{"compound": "platinum dialuminide", "space_group": "Fm-3m, no. 225", "system": "Al_i defect, in an open site, not as a dumbbell, lowest such form found", "method": "RPBE + dilute-defect thermodynamics with r2SCAN vibrations", "remark": "not checked against measurements", "log10 of the equilibrium defect site fraction (per lattice site) at 400 °C, on-stoichiometry": -4.9, "log10 of the equilibrium defect concentration per lattice site at 400 °C with 0.2 at.% excess Al": -2.7, "log10 of the equilibrium defect concentration per lattice site at 400 °C with 0.2 at.% excess Pt": -6.2}